DFT results

At the r2SCAN meta-GGA level, the (101) surface of Ag2ZnSiTe4 (I-4) shows a surface energy σ of 0.28 J/m².
At the DFT (PBEsol) level, a neutral oxygen monovacancy in Ba7Nb4O24RbSc4 (P-43m, cubic) (O-rich) shows an energy of formation of 0.38 eV.
At the r2SCAN meta-GGA level, the (101) surface of V5B6 (Cmmm) shows a surface energy σ of 3.36 J/m².
According to r²SCAN+rVV10, BaCaGaO6Sb (R3, rhombohedral) has a D_calc of 6.28 g cm⁻³, a decomposition energy (negative if stable) of 66 meV per atom and an energy of cohesion of 5.22 eV atom⁻¹.
According to r2SCAN meta-GGA, Li2Ni2B (P4/mbm) has a calculated energy band gap of 0.00 eV.
According to r2SCAN meta-GGA, Al32Co15Zr12 (R-3m, rhombohedral) has a net magnetization of 0.14 Bohr magnetons per atom.
At the HSEsol level, rocksaline MgMoN2 shows a calculated Eg (direct) of 2.45 eV, a calculated fundamental gap including spin–orbit effects of 1.22 eV, a D_calc of 6.58 g cm⁻³ and a decomposition energy (negative if stable) of -275 meV per atom.
According to r²SCAN+U, Cu2MoO4 (I41/amd, tetragonal) has a D_calc of 4.68 g cm⁻³ and a decomposition energy (negative if stable) of 96 meV per atom.
At the r²SCAN+rVV10 level, BiCs5HfO3 (P21/m, monoclinic) shows a net magnetization of 0.00 Bohr magnetons per atom.
According to r²SCAN+rVV10, an interstitial copper atom in GeHgLi2Te4 (I-42m, tetragonal) (remark: with one Li atom pushed out of its site, may include the filling of a band) has an interstitial copper binding energy of -0.67 eV.
According to r2SCAN meta-GGA, Li7MgScHf6N12 (C2) has a G-modulus of 134 GPa and an E-modulus of 316 GPa.
According to r²SCAN+rVV10, CsSn2Br5 (I4/mcm) has a bulk modulus K of 14 GPa.
At the r2SCAN meta-GGA level, the PdSe (210) surface (P42/m, tetragonal) shows a surface energy σ of 0.78 J/m².
At the r2SCAN meta-GGA level, the (011) surface of MnP-type PdSi (Pnma) shows a work function Φ of 4.80 eV.
According to r2SCAN meta-GGA, the Ge2LaNi (131) surface (Cmcm, orthorhombic) (remark: on (131), next to La and Ni) has a r2SCAN energy of CH4 fragments coadsorbed on neighboring sites of 0.44 eV.
According to HSE06 hybrid DFT, La12NaO24Sn2V (P1, triclinic) has a calculated energy band gap of 1.96 eV.